First-principles data

C22H18N4O6S2 in P2_1/c, uniaxial [100] strain of +0.5% by rVV10 -> hole mass (harmonic mean over directions) 3.469 m_e, energy relative to the unstrained cell 0.047 meV/atom, uniaxial stress, positive in tension 0.213 GPa
C13H10N4O5 in C2, under 2 GPa pressure by r²SCAN+D3(BJ)-ATM -> hole mass (harmonic mean over directions) 2.643 m_e
CsGeSb in P6_3mc by TPSS -> hole mass (harmonic mean over directions) 0.210 m_e
BeMgS6Zn4 in Cm, uniaxial [100] strain of -2% by r2SCAN meta-GGA -> hole mass (harmonic mean over directions) 0.612 m_e, energy relative to the unstrained cell 2.377 meV/atom, uniaxial stress, positive in tension -1.899 GPa
I6InK2Sb in R3 by DFT (PBEsol) -> hole mass (harmonic mean over directions) 0.083 m_e
AlBNP in C2/m, under 10 GPa pressure by rev-vdW-DF2 -> hole mass (harmonic mean over directions) 0.551 m_e
GePtS3Se in Pm by SCAN+rVV10 -> hole mass (harmonic mean over directions) 0.907 m_e
pyrite-type N2Pt, +0.8% equibiaxial strain in (001) by DFT (PBEsol) (remark: doubtful) -> hole mass (harmonic mean over directions) 0.255 m_e